Computed values

- α-quartz O<sub>2</sub>Si [P3<sub>2</sub>21], F–As complex (F<sub>i</sub>–As<sub>Si</sub>), charge -1, spin 1/2, about C1 symmetry, nucleus: O with 1 Si at 1.60 Å and 1 As at 1.86 Å, 1.86 Å from the atom with the most spin: HSE06 (remark: this charge is never the stable one) ¹⁷O HFC principal value A<sub>ii</sub> (lowest in magnitude) -57.9 MHz, oxygen-17 hyperfine interaction tensor eigenvalue with the middle absolute value -58.1 MHz, principal component of A(¹⁷O) with the largest absolute value -123 MHz, core-polarisation term of the isotropic ¹⁷O HFCC 16.9 MHz